Within HSE06, Se substituting for As (site 1 of 3) in In8N3As5 [Pmm2] (1 in 10) (remark: doubtful: it includes the strain energy of another functional's geometry) is found to have a substitution energy of -0.8 eV.

Within HSE06, substitutional Mo on the Sb site (site 2 of 2) in La8Sb5Te [#82] (substituted fraction x = 1/10) is found to have a substitution energy of 4.8 eV.